With PBEsol, we obtain for TlCuAgInCl6 (R3) (remark: doubtful: the cell and its end members may not have kept one structure) a mixing energy relative to TlCu<sub>2</sub>InCl<sub>6</sub> and TlAg<sub>2</sub>InCl<sub>6</sub> in the R-3 structure of 6.315 meV atom⁻¹.